Cu2SiTe3 (space group Cc), (010) surface, ending in CuSiTe2 over Cu2Te2, from the bulk band edges by r2SCAN+rVV10 => ionization potential 4.61 eV
ZnxNi1−xCr2O4 (x = 0.25) (space group Fd-3m, No. 227), configurationally random alloy by r2SCAN+U => enthalpy of formation -2.08 eV atom⁻¹
monoclinic hafnia, Hf-site Ba next to Hf-site Sr by DFT-HSE06 (remark: the host may rearrange around Ba_Hf(0)) => binding energy Eb for Ba_Hf× + Sr_Hf′′ → (Ba_Hf–Sr_Hf)′′ (energy released on pairing) 0.85 eV
C8H12MnN10O2 (space group Cc), (010) surface, ending in H over H, 2 H, C2N (out of C2ON3), N, H, C, CN, H, ON2 (out of C2ON3) and H, from the bulk band edges by DFT-HSE06 => electron affinity (EA) 1.22 eV
RbCrI3(110) slab (space group C2/c, No. 15), outermost layer RbI, subsurface Rb by r2SCAN+U+rVV10 => E_surf 0.15 J/m²
CdSiAsP (space group Cc, No. 9), P-site vacancy, at the chemical potential limit most favorable to the defect by r2SCAN with HSE06 band edges (remark: further charges may be stable) => formation energy (charge -3, Fermi level at VBM) 6.95 eV
Hf5S8 (space group R-3m), (0001) surface, ending in Hf over 4 S by DFT-r2SCAN => workfunction 2.81 eV
Sc2WO6 (space group P42/mnm, No. 136), neutral W-site vacancy, W-rich growth conditions by DFT-r2SCAN => formation energy of the unrelaxed defect 19.70 eV, Δμ_tot 2 μB
rutile germania, O-site F next to Ge-site Ga by DFT-HSE06 => binding energy Eb for Fermi level at the valence band maximum (energy released on pairing) 0.47 eV, binding energy Eb for Fermi level in the middle of the gap (energy released on pairing) 0.70 eV, binding energy Eb for Fermi level at the conduction band minimum (energy released on pairing) 0.70 eV, binding energy Eb for neutral defects (energy released on pairing) 4.21 eV
C10H12CdN4O4 (space group P-1), H vacancy, site 2i at 0.32 0.55 0.2, in equilibrium with the phases into which the crystal would decompose by r2SCAN+rVV10 with HSE06 band edges => formation energy (charge +1, Fermi level at VBM) -0.80 eV, formation energy (charge 0, Fermi level at VBM) 1.56 eV, formation energy (charge -1, Fermi level at VBM) 4.37 eV
copper germanium sulfide (space group Imm2, No. 44), Ge on the S site, Wyckoff position 2b at (0, 0.5, 0.26), most favourable chemical potential limit for the defect by r2SCAN with HSE06 band edges (remark: further charges may be stable) => ΔHf (EF = E_VBM + Eg/2) 0.75 eV
MgHgZn2Se4 (space group I-42m), (110) surface, ending in Zn2Se2 over MgHgSe2, from the bulk band edges by r2SCAN+rVV10 => electron affinity (EA) 4.63 eV
CdBeS2(102) slab (space group I-42d, No. 122), outermost layer S, subsurface Cd2Be2S2 by DFT-r2SCAN => E_surf 0.53 J/m²
Ba2TiSe4(10-1) slab (space group P21/m, No. 11), outermost layer Ba, subsurface Se, from the bulk band edges by DFT-HSE06 => electron affinity (EA) 2.05 eV
nickel disulfide (space group R-3m, No. 166) by DFT-HSE06 => computed monolayer bandgap Eg 1.03 eV
magnesia (space group Fm-3m, No. 225), Mg-site Ga next to Mg-site Ga by DFT-r2SCAN => metastable (2+/+) charge transition level above the VBM 4.67 eV, metastable (+/0) charge transition level above the VBM 4.28 eV, metastable (0/−) charge transition level above the VBM 5.31 eV, metastable (−/2−) charge transition level above the VBM 5.06 eV